{"compound": "Sr₂IrZn", "space_group": "R3m, rhombohedral", "system": "neutral native strontium interstitial, relative to the pure elements, supercell of 28 atoms", "method": "HSE06", "remark": "doubtful: it includes the strain energy of another functional's geometry", "energy of formation [eV]": 1.90}
{"compound": "CuAlSSe", "space_group": "I2₁2₁2₁, orthorhombic", "system": "tin dopant on an aluminum site, sublattice concentration 1/8", "method": "PET-OMAD-S (machine-learned potential)", "substitution energy [eV]": 2.18}
{"compound": "MoN", "space_group": "P63/mmc", "system": "Zr substituting for Mo (site 1 of 2), 1 in 36", "method": "MACE-MPA-0 (machine-learned potential)", "substitution energy [eV]": -1.63}
{"compound": "Ra₂ZrO₄(001) slab", "space_group": "I4/mmm, tetragonal", "system": "13.8 Å thin film", "method": "r2SCAN", "ionisation energy [eV]": 3.55}
{"compound": "Al", "space_group": "R-3m", "system": "(10-11) surface, 12.2 Å film", "method": "HISS", "work function φ [eV]": 4.06, "observed": "Al (phase not stated): work function = 4.2 eV (mean of literature values)"}
{"compound": "PtSnS", "space_group": "Pca2₁, orthorhombic", "method": "HSE06", "average volume per atom [Å³/atom]": 19.2}
{"compound": "Li₂CuPS₄", "space_group": "Aem2, orthorhombic", "method": "PET-OMat-S+D3(BJ) (machine-learned potential)", "bulk elastic modulus [GPa]": 52}
{"compound": "La₃PSe₂(010) slab", "space_group": "C2/m, monoclinic", "system": "19.1 Å thin film", "method": "r2SCAN", "⟨dNN⟩ [Å]": 2.971, "height difference between the highest and lowest nuclei in the film [Å]": 17.20, "minimum atomic pair distance r_min [Å]": 2.913}
{"compound": "U₂SbAsSe₂(010) slab", "space_group": "P2₁/m, monoclinic", "system": "6.0 Å thin film", "method": "LDA", "remark": "doubtful: it includes the strain energy of another functional's geometry", "surface energy [J m⁻²]": 1.26}
{"compound": "CaTaN₂(112̄0) slab", "space_group": "R3̄m, rhombohedral", "system": "9.4 Å thin film", "method": "LDA", "average DOS within approximately ±0.2 eV of the Fermi level [states/eV per atom]": 0.280}
{"compound": "Ba₅Sr₄Mg", "space_group": "P4/mmm, tetragonal", "method": "r2SCAN", "average volume per atom [Å³/atom]": 58.1}
{"compound": "Ba2In3Bi2", "system": "(100) film, about 12 Å thick (on the ordered crystal's own axes), with As for the outermost Bi", "method": "HSE06", "remark": "doubtful: this k-mesh is coarse for a metal", "work function φ [eV]": 3.23}